Simulation summary

Crystal & Symmetry & Case & Theory & Remark & Result \\
\hline
alpha-quartz SiO2 & P3221 & interstitial O, charge -1, spin 1/2, about C1 symmetry, nucleus: O with 2 Si at 1.70 to 1.82 Å, part of the defect and with the most spin & HSE06 & - & isotropic part of the ¹⁷O hyperfine tensor -15.3 MHz; uniaxial hyperfine constant b of the oxygen-17 nucleus (A∥ = a + 2b) -92.0 MHz; net unpaired spin inside the atomic Voronoi polyhedron 0.541 electrons; net s-electron spin within the atom's projector augmented-wave sphere 0.006 electrons; PAW-sphere p spin population of the atom 0.470 electrons \\
cubic Al & Fm-3m & defect pair of copper and off-center sulfur, each replacing one aluminum atom,, separated by 4.10 Å, their lattice sites by 4.88 Å, 2 host atoms adjacent to both, 3 Al around S, 108-site supercell & RPBE on rescaled r²SCAN geometries & the same calculation in r2SCAN missed its lab check on indium's pairs in Cu and Ag; takes r2SCAN's k-mesh correction, which is too large for this functional; may include binding to the vacancy beside S; may not be converged with the k-mesh & binding energy (positive for attraction) 0.052 eV \\
wet chemical oxidation of the Si-Sn bond in SiGeSn (cluster model SiF$_3$-SnH$_3$) by HO$_2$⁻ in water & - & microsolvated by 3 additional H2O, etchant at 1 M, multistep oxidative route, not the lowest identified & ωB97M-V/SMD//B3LYP-D4 & this method missed its lab check; rough, as a constrained structure stands in for a saddle & overall free-energy barrier ΔG‡ (25 °C, largest climb from the reactants or any earlier minimum) 45.4 kJ mol⁻¹ \\
low-density amorphous InGaZnO$_4$ (5.53 g/cm³) & - & O atom (bonded to 2 In and 1 Zn at 1.91 to 2.19 Å), no defects, quench #6 & HSE06 on r²SCAN geometries & such values missed their lab check; a learned potential made the glass; the sign means little, as η is near 1 & C_Q(¹⁷O) 2.03 MHz \\